DFT results

rev-vdW-DF2 predicts that LiGeBiTe₃ in P3m1, #156 has a lowest zone-center optical phonon frequency (negative if imaginary) of 50.86 cm-1.

r²SCAN gives Se in P3121 (remark: doubtful: it relaxed to a cell whose proportions differ from the given one's by over 8%) a lowest zone-center optical phonon frequency (negative if imaginary) of 92.63 cm-1.